Simulation summary

Within r²SCAN+rVV10, the reaction H* → H(g) (desorption of a radical) at a surface Si atom on H-covered 4H-SiC(11-20) (A = 1.07 nm² per surface cell) is found to have a length of the Si-H bond before it breaks of 1.49 Å.